Simulation summary

a substitutional phosphorus impurity at the Σ5 (310)[001] symmetric tilt grain boundary in face-centered cubic copper (0 K tensile test normal to the GB at fixed cross section, one P solute per 0.20 nm² of GB, bicrystal model with 40 sites, 3.6 Å smallest width and 12 Å GB spacing, elongation relative to the clean bicrystal, tension positive) was studied in DFT-PBEsol (remark: not fully relaxed), where its normal stress under 21% tensile strain equals 8.7 GPa.

Within DFT-PBEsol, the clean Σ9 (221)[1-10] symmetric tilt boundary of fcc Ir (laterally clamped tension normal to the boundary at 0 K, bicrystal with 76 sites, least width 5.4 Å, boundary spacing 13 Å, 450 eV energy cutoff, clean bicrystal length as gauge length, tension counted positive) (remark: not fully relaxed) is found to have a normal stress under 10.5% tensile strain of 24.0 GPa and a normal stress under 12% tensile strain of 23.8 GPa.

the (101)[010] symmetric tilt grain boundary in C11b MoSi2 (pulled along its normal at 0 K with the lateral lattice held, 30-site bicrystal 3.2 Å across at its narrowest with boundaries 15 Å apart, 450 eV cutoff, strain counted from the clean bicrystal's length, tension positive) was studied in DFT-PBEsol (remark: not fully relaxed), where its normal stress under 16.5% tensile strain equals 25.0 GPa and its normal stress under 18% tensile strain equals 25.8 GPa.

a perfect crystal of hcp Ru (pulled normal to (20-21) at 0 K with the lateral lattice held and no shear, in its smallest cell, which allows no slip, tension positive) was studied in RPBE, where its normal stress under 0% tensile strain equals 0.0 GPa, its normal stress under 3% tensile strain equals 14.3 GPa, its normal stress under 6% tensile strain equals 25.1 GPa, its normal stress under 9% tensile strain equals 32.9 GPa, its normal stress under 12% tensile strain equals 38.3 GPa and its normal stress under 15% tensile strain equals 41.6 GPa.

Within DFT-r2SCAN, bcc W Σ9(114)[1-10] STGB (interstitial O at the boundary) (0 K tensile test normal to the GB at fixed cross section, one O solute per 0.21 nm² of GB, bicrystal model with 34 sites, 4.5 Å smallest width and 13 Å GB spacing, elongation relative to the clean bicrystal, tension positive) (remark: not fully relaxed) is found to have a normal stress under 18% tensile strain of 16.3 GPa and a normal stress under 21% tensile strain of 17.1 GPa.

the Σ3 (111)[1-10] symmetric tilt grain boundary in fluorite NiSi2 (laterally clamped tension normal to the boundary at 0 K, bicrystal with 30 sites, least width 3.8 Å, boundary spacing 16 Å, 450 eV energy cutoff, clean bicrystal length as gauge length, tension counted positive) was studied in RPBE, where its normal stress under 0% tensile strain equals 0.6 GPa, its normal stress under 3% tensile strain equals 6.3 GPa, its normal stress under 6% tensile strain equals 10.4 GPa, its normal stress under 7.5% tensile strain equals 11.4 GPa and its normal stress under 8.25% tensile strain equals 11.5 GPa.

Within DFT-PBEsol, a perfect crystal of WC-type TaN (strained in tension perpendicular to (0001) at 0 K, lateral lattice vectors frozen, shear not allowed, minimal cell and hence no slip, tensile stress > 0) is found to have a normal stress under 18% tensile strain of 92.9 GPa, a normal stress under 21% tensile strain of 100.1 GPa, a normal stress under 24% tensile strain of 105.6 GPa, a normal stress under 27% tensile strain of 109.7 GPa, a normal stress under 30% tensile strain of 112.3 GPa and a normal stress under 33% tensile strain of 112.9 GPa.

interstitial O at the (11-21)[1-100] symmetric tilt grain boundary in hcp Ti (0 K tensile test normal to the GB at fixed cross section, one O solute per 0.25 nm² of GB, bicrystal model with 36 sites, 5.1 Å smallest width and 13 Å GB spacing, elongation relative to the clean bicrystal, tension positive) was studied in DFT-r2SCAN (remark: a lower structure of the boundary may exist; the cell's two boundaries interact; the boundary hardly binds this guest, so it's unlikely to reach this coverage; a rearranged structure's, as it has already given way in part), where its normal stress under 12% tensile strain equals 14.5 GPa, its normal stress under 15% tensile strain equals 16.1 GPa, its normal stress under 18% tensile strain equals 17.4 GPa, its normal stress under 21% tensile strain equals 16.2 GPa, its normal stress under 24% tensile strain equals 17.2 GPa and its normal stress under 27% tensile strain equals 17.8 GPa.

interstitial O at the Σ5 (310)[001] symmetric tilt grain boundary in bcc Mo (0 K tensile test normal to the GB at fixed cross section, one O solute per 0.31 nm² of GB, bicrystal model with 52 sites, 5.2 Å smallest width and 13 Å GB spacing, elongation relative to the clean bicrystal, tension positive) was studied in DFT-PBEsol (remark: a rearranged structure's, as it has already given way in part), where its normal stress under 9% tensile strain equals 21.7 GPa, its normal stress under 12% tensile strain equals 26.7 GPa and its normal stress under 15% tensile strain equals 29.2 GPa.